Computed values

formula & system & functional & remark & result \\
\hline
gaseous Rh(PF3)⁺ & cation of: (trifluorophosphine)rhodium & ωB97M-V//ωB97X-D3(BJ) & - & 2S+1 (ground state) 3 \\
gaseous MoBr3 & - & ωB97M-V//ωB97X-D3(BJ) & - & multiplicity of the electronic ground state 4 \\
gaseous IrCp(OH2)⁻ & in loosely held pieces, anion of: aqua(cyclopentadienyl)iridium & ωB97M-V//ωB97X-D3(BJ) & - & 2S+1 (ground state) 4 \\
gaseous MoBr2(CO)4 & name: dibromotetracarbonylmolybdenum & ωB97M-V//ωB97X-D3(BJ) & - & 2S+1 (ground state) 3 \\
gaseous Cr(CO)2⁺ & cation of: dicarbonylchromium & ωB97M-V//ωB97X-D3(BJ) & - & 2S+1 (ground state) 6 \\
gaseous CoCl(CO)⁻ & anion of: carbonylchlorocobalt & ωB97M-V//ωB97X-D3(BJ) & spin-contaminated & 2S+1 (ground state) 2 \\
gaseous Ru(dmae)⁻ & anion of: (2-dimethylaminoethoxo)ruthenium & ωB97M-V//ωB97X-D3(BJ) & - & 2S+1 (ground state) 5 \\
gaseous FeOBr⁻ & anion of: bromooxoiron & ωB97M-V//ωB97X-D3(BJ) & - & 2S+1 (ground state) 5 \\